formula & symmetry & system & functional & remark & result \\
\hline
zinc-blende GeSi & F-43m & K on Ge's site & DD-RSH-CAM & not converged with the cell's size & ε(0/-1) − E$_{v}$ 0.65 eV; E$_{c}$ − ε(0/-1) 0.36 eV \\
trigonal YOF & - & Se$_{\mathrm{F}}$ center & G₀W₀@r2SCAN + r2SCAN relaxation energies & an unsure finite-size correction; the host's gap may be too narrow; not converged with the cell's size; not checked against measurements & ε(+5/+3) − E$_{v}$ 2.04 eV; ε(+3/+1) − E$_{v}$ 2.13 eV \\